DFT results

crystal; symmetry; experimental value; functional; remark; result
PdSO4; Cc, monoclinic; -; r2SCAN+rVV10; -; "rate of change of the band gap with pressure 28.8 meV/GPa; theoretical ∂Eg/∂(ln V) -0.69 eV; theoretical logarithmic volume derivative of the minimum direct bandgap -0.23 eV; bulk modulus −V(∂P/∂V) 23.9 GPa"
β-KFeSiO4; -; -; r2SCAN+U; -; "rate of change of the band gap with pressure -1.1 meV/GPa; theoretical ∂Eg/∂(ln V) 0.06 eV; theoretical logarithmic volume derivative of the minimum direct bandgap 0.09 eV; logarithmic derivative of the magnetic moment with respect to volume 0.01; bulk modulus −V(∂P/∂V) 53.0 GPa"
C4H14Li2O12P4; C2/c, monoclinic; -; r2SCAN+rVV10; -; "rate of change of the band gap with pressure 57.4 meV/GPa; theoretical ∂Eg/∂(ln V) -1.17 eV; theoretical logarithmic volume derivative of the minimum direct bandgap -1.56 eV; bulk modulus −V(∂P/∂V) 20.4 GPa"
V2O3F3; P1, triclinic; -; r2SCAN+U; -; "rate of change of the band gap with pressure -43.5 meV/GPa; theoretical ∂Eg/∂(ln V) 1.11 eV; theoretical logarithmic volume derivative of the minimum direct bandgap 0.94 eV; logarithmic derivative of the magnetic moment with respect to volume 0.20; bulk modulus −V(∂P/∂V) 25.5 GPa"
C26H32N4O8Zn; P-1, triclinic; -; r2SCAN+rVV10; -; "rate of change of the band gap with pressure -102 meV/GPa; theoretical ∂Eg/∂(ln V) 1.61 eV; theoretical logarithmic volume derivative of the minimum direct bandgap 1.49 eV; bulk modulus −V(∂P/∂V) 15.8 GPa"
Tl2TcCl6; Fm-3m; -; r2SCAN+rVV10; -; "rate of change of the band gap with pressure -91.5 meV/GPa; theoretical ∂Eg/∂(ln V) 2.25 eV; theoretical logarithmic volume derivative of the minimum direct bandgap 1.31 eV; logarithmic derivative of the magnetic moment with respect to volume 0.11; bulk modulus −V(∂P/∂V) 24.6 GPa"
calcium tantalum vanadium oxide Ca2TaVO6; P-1, triclinic; -; r2SCAN+U; -; "rate of change of the band gap with pressure -5.5 meV/GPa; theoretical ∂Eg/∂(ln V) 0.96 eV; theoretical logarithmic volume derivative of the minimum direct bandgap 0.92 eV; logarithmic derivative of the magnetic moment with respect to volume 0.24; bulk modulus −V(∂P/∂V) 176 GPa"
Y3BS6; Cmc2_1, orthorhombic; -; r2SCAN; -; "rate of change of the band gap with pressure -18.4 meV/GPa; theoretical ∂Eg/∂(ln V) 1.29 eV; theoretical logarithmic volume derivative of the minimum direct bandgap 1.32 eV; bulk modulus −V(∂P/∂V) 70.2 GPa"
yttrium molybdenum oxide Y5Mo2O12; Pmn2_1, orthorhombic; -; r2SCAN+U; -; "rate of change of the band gap with pressure -12.2 meV/GPa; theoretical ∂Eg/∂(ln V) 1.96 eV; theoretical logarithmic volume derivative of the minimum direct bandgap 1.64 eV; logarithmic derivative of the magnetic moment with respect to volume 4.73; bulk modulus −V(∂P/∂V) 160 GPa"
ScNbPt2Sn2 intermetallic; Pmn2_1, orthorhombic; -; r2SCAN; -; "rate of change of the band gap with pressure 0.8 meV/GPa; theoretical ∂Eg/∂(ln V) -0.11 eV; theoretical logarithmic volume derivative of the minimum direct bandgap -0.72 eV; bulk modulus −V(∂P/∂V) 144 GPa"
calcium copper rhodium fluoride CaCuRhF6; P4_2nm, tetragonal; -; r2SCAN; -; "rate of change of the band gap with pressure 4.5 meV/GPa; theoretical ∂Eg/∂(ln V) -0.39 eV; theoretical logarithmic volume derivative of the minimum direct bandgap -0.39 eV; bulk modulus −V(∂P/∂V) 87.2 GPa"
silver bismuth cobalt fluoride AgBiCo2F8; Cmmm, orthorhombic; -; r2SCAN+U; -; "rate of change of the band gap with pressure -19.5 meV/GPa; theoretical ∂Eg/∂(ln V) 1.67 eV; theoretical logarithmic volume derivative of the minimum direct bandgap 1.69 eV; logarithmic derivative of the magnetic moment with respect to volume 0.02; bulk modulus −V(∂P/∂V) 85.6 GPa"
BaMo(PO4)2; P-1, triclinic; -; r2SCAN+U; -; "rate of change of the band gap with pressure 26.4 meV/GPa; theoretical ∂Eg/∂(ln V) -1.48 eV; theoretical logarithmic volume derivative of the minimum direct bandgap -1.59 eV; logarithmic derivative of the magnetic moment with respect to volume 0.04; bulk modulus −V(∂P/∂V) 56.1 GPa"
tin molybdenum fluoride SnMoF6; C2/m, monoclinic; -; r2SCAN+U; -; "rate of change of the band gap with pressure -284 meV/GPa; theoretical ∂Eg/∂(ln V) 2.88 eV; theoretical logarithmic volume derivative of the minimum direct bandgap 2.31 eV; logarithmic derivative of the magnetic moment with respect to volume 0.01; bulk modulus −V(∂P/∂V) 10.1 GPa"
Na2Cd(SO4)2; C2/c; -; r2SCAN; -; "rate of change of the band gap with pressure 96.9 meV/GPa; theoretical ∂Eg/∂(ln V) -4.42 eV; theoretical logarithmic volume derivative of the minimum direct bandgap -4.80 eV; bulk modulus −V(∂P/∂V) 45.6 GPa"
neodymium beryllium chromium sulfide Nd3BeCrS7; P6_3, hexagonal; -; r2SCAN; "4f levels left out; 4f moments left out"; "rate of change of the band gap with pressure -48.9 meV/GPa; theoretical ∂Eg/∂(ln V) 3.01 eV; theoretical logarithmic volume derivative of the minimum direct bandgap 3.05 eV; logarithmic derivative of the magnetic moment with respect to volume 0.19; bulk modulus −V(∂P/∂V) 61.5 GPa"
potassium thallium vanadium selenide KTl2VSe4; I-42m, tetragonal; -; r2SCAN+rVV10; -; "rate of change of the band gap with pressure -91.2 meV/GPa; theoretical ∂Eg/∂(ln V) 2.22 eV; theoretical logarithmic volume derivative of the minimum direct bandgap 2.22 eV; bulk modulus −V(∂P/∂V) 24.4 GPa"
Be4Si2O7(OH)2; Cmc2_1, orthorhombic; bulk modulus 70 GPa (bertrandite, single crystal, isothermal, static compression); r2SCAN; -; "rate of change of the band gap with pressure 101 meV/GPa; theoretical ∂Eg/∂(ln V) -7.41 eV; theoretical logarithmic volume derivative of the minimum direct bandgap -8.39 eV; bulk modulus −V(∂P/∂V) 73.1 GPa"
La4MnOS6; P6_3mc, hexagonal; -; r2SCAN; -; "rate of change of the band gap with pressure -40.1 meV/GPa; theoretical ∂Eg/∂(ln V) 2.94 eV; theoretical logarithmic volume derivative of the minimum direct bandgap 2.87 eV; logarithmic derivative of the magnetic moment with respect to volume 0.15; bulk modulus −V(∂P/∂V) 73.4 GPa"
V(BF4)F; C2/c, monoclinic; -; r2SCAN+U; -; "rate of change of the band gap with pressure 5.4 meV/GPa; theoretical ∂Eg/∂(ln V) -0.12 eV; theoretical logarithmic volume derivative of the minimum direct bandgap -0.21 eV; logarithmic derivative of the magnetic moment with respect to volume 0.00; bulk modulus −V(∂P/∂V) 21.4 GPa"
SrAlO(BO3); Pccn, orthorhombic; -; r2SCAN; -; "rate of change of the band gap with pressure 59.9 meV/GPa; theoretical ∂Eg/∂(ln V) -4.24 eV; theoretical logarithmic volume derivative of the minimum direct bandgap -4.33 eV; bulk modulus −V(∂P/∂V) 70.8 GPa"
C7H9BrClNO4; P-1, triclinic; -; r2SCAN+rVV10; -; "rate of change of the band gap with pressure -54.4 meV/GPa; theoretical ∂Eg/∂(ln V) 0.66 eV; theoretical logarithmic volume derivative of the minimum direct bandgap 0.48 eV; bulk modulus −V(∂P/∂V) 12.1 GPa"
CuBr2·4H2O; P21/c; -; r2SCAN+rVV10; -; "rate of change of the band gap with pressure -68.7 meV/GPa; theoretical ∂Eg/∂(ln V) 1.52 eV; theoretical logarithmic volume derivative of the minimum direct bandgap 1.37 eV; logarithmic derivative of the magnetic moment with respect to volume 0.10; bulk modulus −V(∂P/∂V) 22.1 GPa"
Ca3Mn2Si4O14; C2/c, monoclinic; -; r2SCAN+U; -; "rate of change of the band gap with pressure 8.0 meV/GPa; theoretical ∂Eg/∂(ln V) -0.78 eV; theoretical logarithmic volume derivative of the minimum direct bandgap -0.65 eV; logarithmic derivative of the magnetic moment with respect to volume 0.09; bulk modulus −V(∂P/∂V) 97.0 GPa"
lanthanum yttrium oxide La3YO6; Ia-3, cubic; -; r2SCAN; -; "rate of change of the band gap with pressure -4.6 meV/GPa; theoretical ∂Eg/∂(ln V) 0.56 eV; bulk modulus −V(∂P/∂V) 123 GPa"
melilite-type Ba2MnGe2O7; -; -; r2SCAN+U; -; "rate of change of the band gap with pressure 6.3 meV/GPa; theoretical ∂Eg/∂(ln V) -0.49 eV; theoretical logarithmic volume derivative of the minimum direct bandgap -0.42 eV; logarithmic derivative of the magnetic moment with respect to volume 0.02; bulk modulus −V(∂P/∂V) 78.2 GPa"
Sr2MnSnO6; Fm-3m; -; r2SCAN+U; -; "rate of change of the band gap with pressure 45.6 meV/GPa; theoretical ∂Eg/∂(ln V) -8.01 eV; theoretical logarithmic volume derivative of the minimum direct bandgap -8.22 eV; logarithmic derivative of the magnetic moment with respect to volume 0.46; bulk modulus −V(∂P/∂V) 176 GPa"
potassium manganese vanadium fluoride K2MnVF6; Fm-3m, cubic; -; r2SCAN+U; -; "rate of change of the band gap with pressure 15.0 meV/GPa; theoretical ∂Eg/∂(ln V) -1.11 eV; theoretical logarithmic volume derivative of the minimum direct bandgap -1.37 eV; logarithmic derivative of the magnetic moment with respect to volume 0.08; bulk modulus −V(∂P/∂V) 73.9 GPa"
rubidium cadmium arsenide Rb2Cd5As4; Cmcm, orthorhombic; -; r2SCAN+rVV10; -; "rate of change of the band gap with pressure 65.7 meV/GPa; theoretical ∂Eg/∂(ln V) -2.83 eV; theoretical logarithmic volume derivative of the minimum direct bandgap -2.83 eV; bulk modulus −V(∂P/∂V) 43.1 GPa"
Sr2FeN2; C2/m; -; r2SCAN; -; "rate of change of the band gap with pressure -6.2 meV/GPa; theoretical ∂Eg/∂(ln V) 0.34 eV; theoretical logarithmic volume derivative of the minimum direct bandgap 1.20 eV; logarithmic derivative of the magnetic moment with respect to volume 0.36; bulk modulus −V(∂P/∂V) 55.2 GPa"
ZnBeTe2; Pmn21; -; r2SCAN+rVV10; -; "rate of change of the band gap with pressure -47.3 meV/GPa; theoretical ∂Eg/∂(ln V) 2.65 eV; theoretical logarithmic volume derivative of the minimum direct bandgap 2.65 eV; bulk modulus −V(∂P/∂V) 56.2 GPa"
Ruddlesden-Popper Rb3Cd2Cl7; -; -; r2SCAN+rVV10; -; "rate of change of the band gap with pressure 49.2 meV/GPa; theoretical ∂Eg/∂(ln V) -1.41 eV; theoretical logarithmic volume derivative of the minimum direct bandgap -3.30 eV; bulk modulus −V(∂P/∂V) 28.6 GPa"